According to r²SCAN, Cu₂MgSiSe₂S₂ [C2] has an energy separation ΔE to the next valence band of 0.00 eV. At the r²SCAN level, CaCF [C2/m] shows an energy separation ΔE to the next valence band of 0.31 eV.